Calculated properties

SiH3CH3* → SiH2CH3* + H* on NiSi2(111), Si-terminated, 1.7 PF3 nm⁻² precoverage, in-plane cell area 1.15 nm²; optB88-vdW//rev-vdW-DF2 (remark: the same calculation in rev-vdW-DF2 missed its lab check on clean surfaces' barriers; an adsorbed state may be short-lived); reverse activation barrier from the separately adsorbed products: 1.69 eV
the reaction Co(CH2CHCH2)(CO)3* → Co(CH2CHCH2)(CO)2* + CO* on Si-terminated CoSi2(111) precovered with 8.1 Cl per nm², 1.49 nm² cell; RPBE//rev-vdW-DF2 (remark: the layer rearranges into a higher form than its reference, and a lower one may exist; the barrier may be far too high, as the top wasn't joined to the reactant; any barrier to entering the layer is left out; no saddle, as the path falls straight to the products); energy of the proposed path's top relative to the gas-phase reactant: 1.24 eV
rhombohedral Sb2Te3 in R-3m, Re on Sb's site; DD-RSH-CAM (remark: this method missed its lab check); lowest stable charge: 0.00 e
gaseous ZrCl4(NCMe), name: (acetonitrile)tetrachlorozirconium; PBE0-D3(BJ)//ωB97X-D3(BJ) (remark: not checked against measurements); anion vertical detachment energy (the anion is rearranged): 3.42 eV
a-In-Zn-O (cation ratio In:Zn = 1:3), Zn atom (bonded to 4 O; 2.25 Å from the defect) at an O vacancy (charge +2; the missing O was bonded to 4 Zn; nearest metals Zn at 2.2 Å, Zn at 2.4 Å, Zn at 2.5 Å, Zn at 2.8 Å and Zn at 3.5 Å); HSE06 on r2SCAN geometries (remark: such values missed their lab check; a learned potential made the glass); quadrupole coupling C_Q of ⁶⁷Zn: 25.9 MHz
AlN in the NaCl (B1) structure containing 25% magnesium and 8.33% tungsten on the metal sites, zero stress, one Al32Mg12W4N48 special quasirandom structure (SQS); r2SCAN+rVV10; mean Bader charge of Al: 2.53 e; mean Bader charge of Mg: 1.72 e; mean Bader charge of W: 2.64 e; mean Bader charge of N: -2.34 e
zinc blende BAs, interstitial hydrogen, charge -1, C3v symmetry, local vibrational mode: the 2nd highest of 4, a bend or wag of H across its bond to B, 2-fold degenerate; HSE06 at r2SCAN's lattice; harmonic wavenumber (64-site cell, one k-point): 1218 cm-1
MnCl2 (10-14) surface, reaction MnH2* → Mn vacancy + MnH2(g) at a top Mn atom (originally bonded to 5 Cl), surface area of 1.58 nm² per cell; rev-vdW-DF2//r2SCAN+rVV10 (remark: not checked against measurements; a state may be metastable); desorption energy of the etch product: 2.19 eV
substitutional Si on the Pd site in amorphous Pd80Si20, avg. over sites; RPBE on r2SCAN geometries (remark: the same calculation in r2SCAN missed its lab check; a learned potential made the glass; some hops differ from the host atom's; only 2 sites gave a value; sites were chosen for an easy hop of the host's atom); activation energy of the vacancy hop relative to Pd's own (barrier difference less binding): -0.40 eV
alpha-Al2O3 in R-3c, C on Al's site next to Mg on Al's site, charge +2, spin 1, about C1 symmetry, nucleus: O with 3 Al at 1.79 to 1.87 Å, 2.55 Å from the atom with the most spin; HSE; isotropic ¹⁷O hyperfine coupling a: -7.25 MHz; axial ¹⁷O hyperfine coupling b (A∥ = a + 2b): -4.29 MHz; quadrupole coupling eQVzz/h of ¹⁷O: 3.71 MHz; field-gradient asymmetry η: 0.27; net spin on the atom (in its Voronoi cell): 0.057 electrons; net s spin on the atom (in its PAW sphere): 0.002 electrons
pre-reactive complex for the protonolysis reaction WO(NH2)2F2 + NH3 → WO(NH2)3F + HF in the gas phase, singlet state; ωB97M-V//ωB97X-D3(BJ) (remark: not checked against measurements); enthalpy at 298 K relative to the separated reactants: -71.1 kJ/mol
cubic ZnSe in F-43m, #216, Cu interstitial at the Zn-core 30° Shockley partial dislocation, Burgers vector 1/6⟨112⟩, line along ⟨110⟩, glide plane (111), core structure: glide set, unreconstructed, one defect per 16.0 Å of line; r²SCAN; distance from Cu to its nearest atom (at the core, charge +1): 2.44 Å; Löwdin charge of Cu (at the core, charge +1): 0.59 e; distance of its best site from the core's centre (charge +1): 8.6 Å; excess Voronoi volume of its best site in the clean core (charge +1): 1.5 %
4H-SiC in P63mc, #186, scandium-for-silicon substitution, 4H polytype, charge 0, spin 1/2, on the quasi-cubic site of Si, about Cs symmetry, nucleus: Si with 4 C at 1.87 to 1.88 Å, 1.87 Å from the atom with the most spin, mean of 3 alike; HSE (remark: the isotropic part lacks core polarization); isotropic ²⁹Si hyperfine coupling a: 27.1 MHz; axial ²⁹Si hyperfine coupling b (A∥ = a + 2b): -0.67 MHz
hydroxylated monoclinic HfO2(-111), with 2.3 terminal OH, 2.3 bridging OH and 2.3 H2O per nm², reaction O-H* + InMe3 → O-InMe2* + CH4 (first ligand exchange), 1.31 nm² cell; rev-vdW-DF2//r2SCAN+rVV10 (remark: not checked against measurements; other bonds change too); adsorption energy before reaction (negative if bound): -0.78 eV
initially bare GaN(10-10) surface at HBr coverage of 2.0 nm⁻², surface area of 0.99 nm² per cell; r2SCAN+rVV10; highest occupied level of the slab's upper half (relative to vacuum): -6.68 eV; lowest unoccupied level of the slab's upper half (relative to vacuum): -4.56 eV
reaction Ir(CH2CHCHCH2)(Cp)* + O* → Ir(Cp)* + CH2CHCH(CH2)O* on Ir(100); rev-vdW-DF2 (remark: this method puts whole depositions too far uphill); reaction energy (each species adsorbed separately): -3.72 eV
inward transport of atomic fluorine at the Al3Ti (110) facet terminated by aluminum, F overlayer of areal density 5.7 nm⁻² (4 atoms per cell), most weakly held atom penetrating from its optimal site on the surface to its optimal site no more than 2.15 Å beneath it, remainder left adsorbed; RPBE on rescaled rev-vdW-DF2 geometries (remark: not checked against measurements; a lower route may have been missed); overall barrier (without zero-point energy): 2.92 eV
wurtzite ZnO, defect pair of a sodium-for-zinc substitution and a silver-for-zinc substitution, charge -1, spin 1/2, about Cs symmetry, nucleus: Zn with 4 O at 1.92 to 1.97 Å, 3.27 Å from the atom with the most spin, mean of 2 alike; PBEsol on HSE06 geometries (remark: sensitive to the k-mesh); quadrupole coupling eQVzz/h of ⁶⁷Zn: -7.56 MHz; net spin on the atom (in its Voronoi cell): 0.006 electrons
bilayer of PtSSe (S-Pt-Se from the bottom) on GaS midway between AbbA BcA and AbbA CaB stacking, stacking sequence read from the bottom up, capital letters denote anions, lattice-matched by strain; LDA (remark: not checked against measurements); energy relative to AbbA BcA stacking: 25.22 meV per unit cell; interlayer spacing between the facing atomic planes: 2.962 Å; electrostatic potential step (vacuum above minus below): 487.6 mV
reaction Ti(N(CH3)2)3(Cp)* → Ti(CH3NCH2)(N(CH3)2)2(Cp)* + H* on N/Ti-terminated TiN(100); harmonic transition-state theory on optB88-vdW//rev-vdW-DF2 (remark: the same calculation in rev-vdW-DF2 missed its lab check on barriers; the barrier may be too low, as DFT didn't follow the whole path); log10 of the forward rate constant in s⁻¹ (200 °C): 3.7; log10 of the forward rate constant in s⁻¹ (300 °C): 5.2; log10 of the forward rate constant in s⁻¹ (400 °C): 6.3; log10 of the backward rate constant in s⁻¹ (300 °C, per site at unit coverages): 1.9; log10 of the reaction probability per collision from the gas (300 °C): -5.4
complex formation step Cu(C2H4NO2)2(H2O) + C2H4NO2⁻ ⇄ Cu(C2H4NO2)3⁻ + H2O in aqueous medium, ligand, in any protonation state: glycinate; ωB97M-V/C-PCM//B3LYP-D4 with no outer waters (remark: the same calculation in ωB97M-V/SMD missed its lab check); log10 of the binding constant at 25 °C: 2.2
InAs in F-43m, under a constant hydrostatic pressure of 8 GPa, in tension along [111], other stresses relaxed, stress and strain counted from the hydrostatic state; r²SCAN; distance between the In-As neighbours that the load stretches most (at 12.5% tensile strain): 2.697 Å; distance between the In-As neighbours that the load stretches most (at 15% tensile strain): 2.742 Å; distance between the In-As neighbours that the load stretches most (at 17.5% tensile strain): 2.794 Å; distance between the In-As neighbours that the load stretches most (at 20% tensile strain): 2.849 Å; distance between the In-As neighbours that the load stretches most (at 22.5% tensile strain): 2.902 Å; distance between the In-As neighbours that the load stretches most (at 25% tensile strain): 2.936 Å
gallium dangling bond back-bonded to three arsenic atoms near the interface of HfO2 with the (110) surface of GaAs, 1.0 Å into the GaAs from interface 2, the lower (110) face of GaAs against HfO2, total charge 0, reaction: Ga• + HCl → Ga-Cl + H; HSE (remark: one path at one site in one model; an end point may not be fully relaxed; not checked against measurements); reaction energy from separated reactants to separated products: 0.95 eV
Cu2Al3 in P-3m1, antisite disorder, long-range order parameter 0.75, where 1 is ordered and 0 random; GGA-PBEsol (remark: a cell changed shape, which a film might not allow); typical distance from Cu to the nearest Cu: 2.57 Å; typical distance from Cu to the nearest Al: 2.45 Å; typical distance from Al to the nearest Al: 2.69 Å
monoclinic HfO2(010) sandwiched between Pt(111) electrodes, O atom (bonded to 3 Hf at 1.99 to 2.16 Å; 2.7 Å from the defect's centre; 4.4 Å into the monoclinic HfO2(010) from the electrode's outer plane) at H on O's site (1.7 Å into the monoclinic HfO2(010) from the electrode's outer plane) in a stack; PBEsol ΔSCF on r2SCAN geometries (remark: atoms' shifts narrowly missed their lab check; one small model of the interface; the shift's zero is unsure by a few tenths of an eV); core-level O 1s binding-energy shift (relative to the mean line 3 to 5.5 Å from the metal in the monoclinic HfO2(010) without the defect): 0.00 eV; initial-state part of the O 1s shift (relative to the mean line 3 to 5.5 Å from the metal in the monoclinic HfO2(010) without the defect): 0.02 eV; final-state (screening) part of the O 1s shift (relative to the mean line 3 to 5.5 Å from the metal in the monoclinic HfO2(010) without the defect): -0.02 eV
bare Ag(111), ordered monolayer of the alkyne C6H10 (R-C≡CH → RCC* + ½ H2, R = butyl), 4.63 molecules per nm², 1 per cell; rev-vdW-DF2 (remark: this kind of calculation missed its lab check); monolayer thickness (from the uncoated surface's top atom to the molecules', not counting H): 6.4 Å
substitutional Be on the W site in amorphous Ta40W35Si25, avg. over sites; r²SCAN (remark: not checked against measurements; a learned potential made the glass; only 2 sites gave a value); substitution energy (against bulk Be and bulk W): 0.17 eV
beta-Ga2O3 in C2/m, S on O's site next to a vacancy of Ga, charge 0, spin 1/2, on the Ga site with 4 O at a mean 1.84 Å and the O site with 3 Ga at a mean 1.87 Å, about C1 symmetry, nucleus: O with 3 Ga at 1.92 to 1.98 Å, 2.4 Å from the atom with the most spin; HSE (remark: a lower, rearranged state exists); isotropic ¹⁷O hyperfine coupling a: -116 MHz; axial ¹⁷O hyperfine coupling b (A∥ = a + 2b): -34.1 MHz; net spin on the atom (in its Voronoi cell): 0.207 electrons; net s spin on the atom (in its PAW sphere): 0.015 electrons; net p spin on the atom (in its PAW sphere): 0.177 electrons
amorphous oxide with a metal composition of In:Ga:Zn = 1:4:1, O atom (bonded to 1 In and 2 Ga; 3.82 Å from the defect) at an O vacancy holding one H (charge +1; as H on metal; the missing O was bonded to 1 In and 2 Ga; nearest metals Ga at 1.8 Å, Ga at 1.9 Å, In at 2.4 Å, Ga at 3.2 Å and Ga at 3.5 Å); LAK on r2SCAN geometries (remark: such values missed their lab check; a learned potential made the glass); quadrupole coupling C_Q of ¹⁷O: 5.15 MHz
gaseous Te(OH)(OtBu), name: (tert-butoxo)(hydroxo)tellurium; binary-encounter-Bethe (BEB) theory on Hartree-Fock orbitals with an ωB97M-V threshold (remark: not checked against measurements); total electron-impact ionization cross section at 10 eV: 0.575 Å²; total electron-impact ionization cross section at 12 eV: 1.16 Å²; total electron-impact ionization cross section at 15 eV: 2.59 Å²; total electron-impact ionization cross section at 20 eV: 6.29 Å²; total electron-impact ionization cross section at 30 eV: 12.0 Å²; total electron-impact ionization cross section at 50 eV: 16.8 Å²
HfO2 (polar orthorhombic, No. 29) doped with Y on 3.12% of cation sites and H on 1.56% of anion sites, fully relaxed at zero stress, one Hf31YO63H special quasirandom structure, uniform switching path that exchanges the polar and spacer layers; r²SCAN (remark: not checked against measurements); energy of the reversed state relative to the start, with the dopants left in place: 10.7 meV per formula unit; spontaneous polarization (half the charge switched along c): 50.6 μC/cm²
aqueous oxidation of the Si-H bond of Si(CH3)3-H (a cluster model of hydrogen-rich SiC or SiCO) by H2O2, single-step oxidation in 1 M etchant, 3 extra water molecules treated explicitly; r2SCAN-D4/SMD//B3LYP-D4 (remark: this method missed its lab check; B3LYP-D4 and ωB97M-V disagree, so the saddle may be misplaced); Gibbs energy barrier at 25 °C (largest rise from the reactants or any minimum reached first): 90.3 kJ/mol; log10 of the Eyring rate per bond in s⁻¹ (25 °C, 1 mol/L of etchant): -3.0